Computed values

monoclinic BaZrSn2O7 [C2, #5]; SevenNet-0 (machine-learned potential); bulk modulus 70 GPa
hcp lanthanum [P63/mmc, #194]; DFT-PBEsol; bulk modulus 27 GPa; vs measured: La (dhcp, P63/mmc): bulk modulus 27.9 GPa (300 K)
NiAl2Cu3 [Pmmm]; DFT-PBEsol; bulk modulus 159 GPa
Al3In2P2Sb3 [Cm]; PET-OMat-S (machine-learned potential); bulk modulus 52 GPa
cubic MgLuCu2 [Fm-3m, #225]; DFT-r2SCAN; bulk modulus 81 GPa
NbW4V5 [P4/mmm], on the lattice of NbW4Mo5; DFT-PBEsol; bulk modulus 169 GPa
tetragonal CoPtPdNi5 [P4/mmm, #123]; EAM (force field); bulk modulus 179 GPa
orthorhombic TiIr2 [Pnma, #62]; DFT-HSE06; bulk modulus 297 GPa
orthorhombic Fe4Pt2Au3 [Imm2, #44]; EAM (force field); bulk modulus 189 GPa
cubic Cs2WBr6 (cesium hexabromotungstate(IV)) [Fm-3m, #225]; DFT-r2SCAN; bulk modulus 12 GPa
tetragonal Cu6AlGe [P4/mmm, #123]; DFT-HSE06; bulk modulus 126 GPa
Sn2TiSSe5 [P3m1]; DFT (LDA); bulk modulus 38 GPa
tetragonal Ta3TiW2Pt2 [I4mm, #107]; EAM (force field); bulk modulus 199 GPa
davemaoite (calcium metasilicate) [Pm-3m, #221]; MACE-MPA-0 (machine-learned potential); bulk modulus 225 GPa; vs measured: bulk modulus 236 GPa (perovskite, X-ray diffraction compression)
rhombohedral TmAgTe2 [R-3m, #166]; MACE-MPA-0 (machine-learned potential); bulk modulus 44 GPa
hexagonal In2SnC [P63/mmc, #194]; DFT-r2SCAN; bulk modulus 76 GPa
Hf3Cr2C2N3 [I4mm]; PET-OMat-S (machine-learned potential); bulk modulus 232 GPa
NaErTe2 [R-3m]; MACE-MPA-0 (machine-learned potential); bulk modulus 29 GPa
InSc3N4 [Imm2]; PET-MAD-S 1.6 (machine-learned potential); bulk modulus 154 GPa
orthorhombic Fe14CoGa [Cmmm, #65]; PET-OMat-S (machine-learned potential); bulk modulus 142 GPa
tetragonal V2TaIr9 [P4/mmm, #123]; SevenNet-0 (machine-learned potential); bulk modulus 303 GPa
RuCu2Al4 [Cmmm]; DFT-HSE06; bulk modulus 138 GPa
monoclinic Hf3As4 [C2/m, #12]; PET-MAD-S 1.6 (machine-learned potential); bulk modulus 86 GPa
monoclinic AgSn2InTe4 [P2/m, #10]; PET-OMAD-S (machine-learned potential); bulk modulus 51 GPa
orthorhombic La2Cu2AlInGa4 [Pmm2, #25]; DFT-PBEsol; bulk modulus 86 GPa
orthorhombic Hf2SiGe [Pmc21, #26]; PET-OMat-S (machine-learned potential); bulk modulus 138 GPa
Pd2Sn [Cmc21]; MACE-MPA-0 (machine-learned potential); bulk modulus 110 GPa
monoclinic Ag2HgSnSe3Te [Cm, #8]; MACE-MPA-0+D3(BJ) (machine-learned potential); bulk modulus 37 GPa
trigonal Cd2Hg4Se3Te3 [P3m1, #156]; PET-OMat-S (machine-learned potential); bulk modulus 37 GPa
monoclinic CoPdFe6Pt2Ni6 [Cm, #8]; PET-OMat-S (machine-learned potential); bulk modulus 243 GPa
hexagonal VNi3 [P63/mmc, #194]; DFT (LDA); bulk modulus 264 GPa
hexagonal close-packed tin; DFT-r2SCAN; bulk modulus 51 GPa; vs measured: Sn (I41/amd): bulk modulus 53 GPa